Computed values

With LAK on r2SCAN geometries, we obtain for an H atom (neighbours In at 1.84 Å (which has 4 O), Zn at 1.85 Å (4 O); nearest O at 2.60 and 2.61 Å) at an O vacancy holding one H (charge 0; as H on metal; the missing O was bonded to 2 In and 1 Zn; nearest metals In at 2.1 Å, Zn at 2.5 Å, In at 2.5 Å, Zn at 2.6 Å and Zn at 3.7 Å) in amorphous InGaZnO4 of low density (4.75 g/cm³) (remark: a learned potential made the glass; this form is never the stable one in HSE06) a s-orbital spin population in the atom's PAW sphere of 0.012 electrons.